Calculated properties

A C-site vacancy (V_{C}) in 4H-SiC was studied in hybrid DFT (HSE06) (remark: shallow levels aren't counted), where its max. stable charge state equals 2 e and its lowest charge at which the defect is stable equals -2 e.
Sb on Ga's site in GaAl4Sb5 in Imm2 was studied in DD-RSH-CAM, where its E(+2/+1) - E_VBM equals 0.58 eV, its E_CBM - E(+2/+1) equals 1.06 eV, its E(+1/0) - E_VBM equals 0.98 eV and its E_CBM - E(+1/0) equals 0.66 eV.
the (110) Mo1 O6 Sc1 Zr1 surface in #102 (O-terminated, with 2 O beneath, from the bulk band edges) was studied in hybrid DFT (HSE06), where its electron affinity χ equals 4.39 eV.
Within hybrid DFT (HSE06), F at the O position (F_{O}) in NZP-type RbZr₂(PO₄)₃ (36f site at (0.05, 0.21, 0.2)) is found to have an E(+1/-1) - E_VBM of 4.36 eV and an E_CBM - E(+1/-1) of 1.97 eV.
Dilute-limit As incorporation in rocksalt ZrN was studied in DFT (r2SCAN) (remark: it replaces N; with a chemical potential of -3.43 eV for the replaced atom), where its heat of solution with respect to the pure elemental solute equals 1.36 eV.
Within DFT (r2SCAN), the (011) Al2 B3 H1 O8 surface in #62 (Al-terminated, with H beneath) is found to have a surface energy of 1.07 J m-2.
Within r2SCAN with HSE06 band edges, In at the Sn position (In_{Sn}) in Heusler Ru₂TiSn in #225 (growth conditions most conducive to defect formation) (remark: Its formation energy is below zero at every Fermi level, so either the crystal takes up this defect in bulk, or a competing phase that would limit it isn't listed) is found to have a defect formation energy E^f for a mid-gap Fermi level of -0.73 eV.
The (10-10) surface of LiSmGe in P-62m (ending in Sm over Ge) was studied in DFT (r2SCAN), where its work function φ equals 2.76 eV.